Calculated properties

According to HSE06 on r2SCAN geometries, MgZnO2 (Pmc21) with Ce on 6.25% of the Zn sites (1.3×10²¹ cm⁻³) (ordered alloy, periodic array of neutral dopants, at the undoped r2SCAN lattice, no spin-orbit coupling) (remark: not checked against measurements; unreliable, as the coarse k-mesh may polarize the carriers falsely) has a VBM spin splitting (minority − majority) of 0.000 eV and a difference in conduction band edge energy between spin channels (minority minus majority) of 0.016 eV.